{"compound": "PuPt2Si2", "space_group": "P4/nmm", "system": "(100) surface, 6.3 Å film", "method": "r2SCAN", "remark": "not the ground state; doubtful: it includes the strain energy of another functional's geometry", "surface formation energy [J/m2]": 1.46}
{"compound": "Al1 As1 Ga1 Sb1(0 1 0) slab", "space_group": "Pmm2, orthorhombic", "system": "t_film = 6.3 Å", "method": "PBEsol", "surface formation energy [J/m2]": 0.69}
{"compound": "N5 Ti4(1 0 0) slab", "space_group": "I4/m, tetragonal", "system": "t_film = 9.9 Å", "method": "PBEsol", "surface formation energy [J/m2]": 1.62}
{"compound": "Co1 Cu2 Ni1(112̄0) slab", "space_group": "P6̄m2, hexagonal", "system": "t_film = 4.9 Å", "method": "MACE-MPA-0 (machine-learned potential)", "surface formation energy [J/m2]": 1.93}